DFT results

compound  symmetry  case  functional  remark  result
aqueous oxidation of the Si-Si bond of SiH(OH)-SiH2 in the ring SiH(OH)(SiH2)3 (a cluster model of amorphous silicon) by HO2⁻  -  3 further explicit waters, etchant at 1 mol/L, multistep oxidation  PBE0-D3(BJ)/SMD//B3LYP-D4  this method missed its lab check; the change with temperature is unreliable  log10 of the Eyring rate constant per bond (s⁻¹) at 80 °C and 1 M etchant 8.2
cubic diamond (C)  -  point defect Ru(C), neutral, 1e20 defects/cm³  r2SCAN + T-matrix and Boltzmann transport  this method missed its lab check  mean phonon scattering rate at 4 THz due solely to defect-induced IFC changes 0.13 ns⁻¹; mean phonon scattering rate at 6 THz due solely to defect-induced IFC changes 0.70 ns⁻¹; mean phonon scattering rate at 8 THz due solely to defect-induced IFC changes 2.5 ns⁻¹; mean phonon scattering rate at 12 THz due solely to defect-induced IFC changes 27 ns⁻¹; mean phonon scattering rate at 16 THz due solely to defect-induced IFC changes 170 ns⁻¹; mean phonon scattering rate at 24 THz due solely to defect-induced IFC changes 94 ns⁻¹
ZrN  Fm-3m  randomly placed N vacancies, 5.8 per 100 lattice sites, or 12% of the N sites, atoms at rest, averaged over directions  PBEsol + Kubo-Greenwood  not checked against measurements  ρ_res 68.1 uOhm cm; specific residual resistivity of the defects ρ_0/c 12 μΩ cm per % of sites
reaction Ta(N(CH3)2)3(NH)* → Ta(HN(CH3)2)(N(CH3)2)2N* on N-terminated ε-TaN(10-11)  -  -  rev-vdW-DF2  -  N-H bond length in the transition state (breaking bond) 1.28 Å; N···H distance in the TS geometry (bond making) 1.32 Å; magnitude of the TS imaginary frequency with the slab atoms held fixed 1434 1/cm; total net Bader charge of the adsorbed species in the TS geometry -0.62 e; zero-point energy correction to the forward activation energy -0.11 eV
electron-impact ion-pair formation from gas-phase BHBr2 giving BBr2⁺ and H⁻  -  -  CCSD(T)//ωB97X-D3(BJ)  not checked against measurements  thermodynamic energy threshold E_thr at 0 K 10.79 eV
Si3N4 on the polar faces of Al0.25Ga0.75N  -  Al atom (bonded to 3 N at 1.84 Å; 0.0 Å from the defect's centre; 1.2 Å into the Al0.25Ga0.75N from the interface at the metal face (0001) of Al0.25Ga0.75N) at an Al dangling bond (backed by three N) (charge +1; 1.2 Å into the Al0.25Ga0.75N from the interface at the metal face (0001) of Al0.25Ga0.75N) in a stack  HSE06 ΔSCF  atoms' shifts narrowly missed their lab check; one small model of the interface; the frozen core made Al's shifts 12% off in test molecules  shift in the aluminum 2p core-electron binding energy from its mean inside the pristine Al0.25Ga0.75N 1.30 eV
amorphous Al2O3 with 7.2 OH/nm²  -  reaction [C5H5N]* + Mo(CO)6 → [C5H5N]Mo(CO)5* + CO at a full inhibitor layer of pyridine (bound by pyridine → pyridine*; 0.9 per nm²), 1.11 nm² cell, gas at 10 Pa  transition-state theory on rev-vdW-DF2//r2SCAN+rVV10  not checked against measurements; a product has no bond to the surface, and might desorb; from a constrained structure, not a true saddle; one patch of a glass that a learned potential made; other bonds change too; the slab has a lower form; with estimated vibrations  log10 of the net rate per site in s⁻¹ at 150 °C, for this reaction in the absence of competing ones -20.6; log10 of the net rate per site in s⁻¹ at 250 °C, for this reaction in the absence of competing ones -16.7; log10 of the net rate per site in s⁻¹ at 350 °C, for this reaction in the absence of competing ones -14.1
ScAl3  Pm-3m  point defect Si(Sc)  r2SCAN  -  defect relaxation volume (216-site supercell) -1.5 Å^3; nearest defect atom–Al distance 2.68 Å; off-center displacement of the Si defect atom 0.27 Å; net atomic charge of the Si defect atom from Bader analysis -1.40 e
the gas-phase dissociative electron attachment e⁻ + RuCp(SiH3)(CO) → RuCp(CO)⁻ + SiH3  -  -  B2GP-PLYP-D3(BJ)//ωB97X-D3(BJ)  not checked against measurements  thermodynamic energy threshold E_thr at 0 K 2.44 eV
Hf0.5Zr0.5O2 (polar orthorhombic, No. 29) doped with Gd and Ta on 12.5% and 12.5% of the cation sites respectively  -  stress-free, one quasi-random Hf12Zr12Gd4Ta4O64 cell, uniform polarization reversal with the polar and spacer layers swapping roles  HSE06 on r2SCAN+rVV10 geometries  not checked against measurements; may be too low, as this method's own top may lie elsewhere; another path to the same state is lower  energy barrier to polarisation reversal, ΔE_b 22.9 meV per formula unit
amorphous SiO2 with 4.1 OH/nm²  -  reaction [C4H7O2]* + HfCl4 → Cl* + [C4H7O2]HfCl3 at a full inhibitor layer of butanoic acid (bound by nPrCOOH + OH* → C4H7O2* + H2O; 3.4 per nm²), less one molecule per cell,, 1.45 nm² cell  HSE06-D3(BJ)//r2SCAN+rVV10  not checked against measurements; one patch of a glass that a learned potential made; the slab has a lower form  adsorbed-product state energy with respect to the isolated reactants -0.42 eV
gas-phase reaction Rh(allyl)(CO)2 → Rh(CO)2 + allyl  -  -  a collision-limit estimate on ωB97M-V//PBE0-D3(BJ)  not checked against measurements  upper limit of log10 k∞ (k∞ in s⁻¹) at 200 °C -15.4; upper limit of log10 k∞ (k∞ in s⁻¹) at 300 °C -9.2; upper limit of log10 k∞ (k∞ in s⁻¹) at 400 °C -4.8
the reaction MoOCl4* → MoOCl3* + Cl* on Mo(110) precovered with 5.3 O per nm²  -  1.12 nm² cell  RPBE//rev-vdW-DF2  it may split as it lands; the layer rearranges into a higher form than its reference, and a lower one may exist; the top lies below the separated reactants or products  reverse barrier height, E_b,rev, from products at infinite separation on the surface 0.76 eV
wz-Zn0.67Mg0.33O with Sn and compensating vacancies on 2.08% and 2.08% of the cation lattice sites, respectively  -  stress-free, one quasi-random Zn30Mg16SnO48 cell, uniform polarization reversal through the layered hexagonal structure  HSE06 on r2SCAN+rVV10 geometries  not checked against measurements  energy barrier to polarisation reversal, ΔE_b 35.3 meV per formula unit
interstitial H near the interface of HfO2/SiO2 on Si(110)  -  2.7 Å into the amorphous SiO2 from interface 3, the second interface of SiO2 with HfO2, bonded to 1 O at charge +1, bonded to 2 Hf at charge -1  TASK  one site in one model; its depth differs with its charge; the same calculation in HSE06 missed its lab check  disproportionation energy U_eff for 2 D^q → D^(q+1) + D^(q−1), q = 0 -4.42 eV
ligand-exchange pathway from WCl6 + AlI3 to WCl5I + AlClI2 in the gas phase  -  -  ωB97M-V//ωB97X-D3(BJ)  not checked against measurements  activation enthalpy ΔH‡ at 298 K for the singlet pathway from isolated reactants 11.1 kJ/mol
a regular Si-Si bond near the interface of SiO2 on Si0.75Ge0.25(001) strained to Si  -  1.6 Å into the Si0.75Ge0.25 from interface 1, total charge 0, reaction: Si-Si + HCl → Si-Cl + H-Si  HISS  one path at one site in one model; more than one step, with one saddle converged; not checked against measurements  apparent reaction barrier measured from the isolated neutral site and gaseous HCl 2.34 eV
ligand-exchange pathway from Pt(CH2CHCH2)2 + Zn(C2H5)2 to Pt(CH2CHCH2)(C2H5) + Zn(CH2CHCH2)(C2H5) in the gas phase  -  -  transition-state theory with Eckart tunneling on PW6B95-D3(BJ)//ωB97X-D3(BJ)  not checked against measurements  log10 k at 100 °C (high-pressure limit, k in cm³ molecule⁻¹ s⁻¹) -21.5; log10 k at 200 °C (high-pressure limit, k in cm³ molecule⁻¹ s⁻¹) -19.9; log10 k at 300 °C (high-pressure limit, k in cm³ molecule⁻¹ s⁻¹) -19.1; log10 k at 400 °C (high-pressure limit, k in cm³ molecule⁻¹ s⁻¹) -18.5
gas-phase dissociative ionization e⁻ + AlBr3(py) → AlBr2(py) + Br⁺ + 2 e⁻  -  py: pyridine  ωB97M-V//ωB97X-D3(BJ)  not checked against measurements  thermodynamic energy threshold E_thr at 0 K 16.32 eV
gas-phase dissociative ionization e⁻ + B(OiPr)2 → B(OiPr)⁺ + OiPr + 2 e⁻  -  -  CCSD(T)//ωB97X-D3(BJ)  not checked against measurements  thermodynamic energy threshold E_thr at 0 K 12.30 eV
5-layer stack of WS2 in AbA BcB CbC BaB AcA stacking  -  sites lettered from the bottom, anions in capitals  optB86b-vdW  not checked against measurements  lattice constant (fixed at the monolayer value) 3.168 Å; areal binding energy per interlayer interface 25.18 meV/Å^2; dipole potential step (upper vacuum relative to lower vacuum) -172.8 mV; perpendicular 2D polarization P_⊥ (positive from bottom to top) -1.530 pC/m
amorphous In-Ga-Zn oxide (In:Ga:Zn = 10:1:1)  -  In atom (bonded to 6 O; to 5 O without the defect; 2.60 Å from the defect) at interstitial H (charge -1; as a hydroxyl; nearest metals In at 2.5 Å, In at 2.6 Å, In at 2.8 Å, In at 2.8 Å and Zn at 3.4 Å)  r2SCAN  not checked against measurements; a learned potential made the glass; it may ionize in a larger cell; metals trap two of the electrons, and in HSE06 such forms are almost never as stable as charge +1; without the cell's charged background, about 0.2 eV higher per unit of positive charge; with the core hole its sign may differ  In 1s binding energy shift without final-state effects, relative to the In average in the defect-free film -0.03 eV; change in the atom's initial-state In 1s binding energy on introducing the defect -0.06 eV
ZnGaInO4  P2/m  vanadium on the gallium site, Ga and Zn ordered in rows, charge +1, spin 1/2, about Cs symmetry, nucleus: Ga with 4 O at 1.85 to 1.87 Å, 3.23 Å from the atom with the most spin  DD-PBE0 on HSE06 geometries  the isotropic part lacks core polarization  isotropic hyperfine parameter a(⁶⁹Ga) 1.71 MHz; ⁶⁹Ga anisotropic hyperfine parameter b (A∥ = a + 2b) 0.48 MHz
Si2Cl6 adsorbed on the β-Si3N4(0001) surface bearing 6.0 F and 6.0 NH groups per nm²  -  coverage 0.67 per nm², intact  rev-vdW-DF2//r2SCAN+rVV10  not checked against measurements  adsorption energy, negative when adsorption is favourable -0.48 eV